Simulation summary

the reaction Cu(Cp)* → Cu* + (Cp)* on Al/Cu-terminated θ-CuAl2(101) was studied in rev-vdW-DF2 (remark: the saddle has no imaginary mode on a rigid slab; the surface itself rearranges), where its Cu-C distance in the transition state (breaking bond) equals 3.09 Å, its net Bader charge on the adsorbate in the transition state equals -1.52 e and its zero-point correction to the forward barrier equals 0.00 eV.